DFT results

With DFT-r2SCAN, we obtain for YHfN (yttrium hafnium nitride) in P-6m2, hexagonal an average volume per atom of 17.6 Å^3/atom. Calculations on a (021) slab of Th$_{3}$OsTe$_{2}$ (thorium osmium telluride) in C2/m, monoclinic with DFT-r2SCAN yield a γ$_{surf}$ of 0.92 J/m2. Calculations on the (101) surface of TbNiGa in Pnma (no spin) with DFT-r2SCAN yield a γ$_{surf}$ of 1.15 J/m2. Calculations on a (21-31) slab of MnFe$_{3}$Si$_{4}$ (manganese iron silicide) in R3, rhombohedral with DFT-r2SCAN yield a γ$_{surf}$ of 2.14 J/m2. Calculations on Sc6Al2N in Fm-3m with DFT-r2SCAN yield an E$_{form}$ of -0.75 eV per atom. With r²SCAN+rVV10, we obtain for Janus SnSeS in P3m1, trigonal an exfoliation energy of 16.8 meV Å⁻². With Boltzmann equation in the hybrid HSE06, we obtain for ordered CdTe$_{0.5}$Se$_{0.5}$ in R3m, rhombohedral (temperature: 300) an average lattice thermal conductivity at 300 K from the Boltzmann transport equation (HSE06) of 5.22 W/(m·K), a lowest directional lattice thermal conductivity at 300 K from the Boltzmann transport equation with HSE06 of 5.08 W/(m·K), a κ$_{L}$,max/κ$_{L}$,min at 300 K (HSE06, BTE) of 1.04 and an avg. phonon linewidth/frequency (300 K, BTE, HSE06) of 2.68 %. Calculations on ThB$_{4}$O$_{8}$ in C2/c, monoclinic (temperature: 50) with Boltzmann equation in the hybrid HSE06 yield an average lattice thermal conductivity at 50 K from the Boltzmann transport equation (HSE06) of 143.80 W/(m·K), an avg. phonon linewidth/frequency (50 K, BTE, HSE06) of 0.04 % and a coherence (tunnelling) conductivity normalised to total κ$_{L}$ at 50 K (HSE06 + BTE) of 0.00 %.